Computed values

GGA-PBEsol gives AlSb (F$\bar{4}$3m, no. 216) ([100] tensile deformation with full transverse and shear relaxation) (remark: the same calculation in r2SCAN missed its lab check) an ideal tensile strength (first peak of the true stress) of 14.3 GPa.

HSE06 on r2SCAN geometries gives ordered O-for-Ge substitution (1 per 16 Ge sites) in Ge (Fd$\bar{3}$m, no. 227) (charge-neutral Ge$_{15}$O supercell, space group Imm2, [111] tensile loading, all other stresses zero) (remark: not checked against measurements; a rough estimate, from a coarse k-mesh; the cell distorts with no load, and only one orientation of that was followed; earlier instabilities weren't tested) an ideal tensile strength (estimated at r2SCAN's peak strain) of 11.7 GPa.

RPBE predicts that W (Pm$\bar{3}$n, no. 223) (A15-type, [110] tensile loading, transverse and shear stresses relaxed) (remark: the same calculation in r2SCAN missed its lab check; in r2SCAN an instability sets in before the peak) has an ideal tensile strength (first peak of the true stress) of 32.7 GPa.

r²SCAN predicts that ordered Ta-for-Ti substitution (1 per 8 Ti sites) in TiN (Fm$\bar{3}$m, no. 225) (neutral Ti7TaN8 cell of symmetry Fm-3m, in tension along [100], other stresses relaxed) (remark: not checked against measurements; earlier instabilities weren't tested; the pure host has one before its peak) has an ideal tensile strength (first peak of the true stress) of 33.8 GPa and an engineering tensile strain at the peak stress of 12.5 %.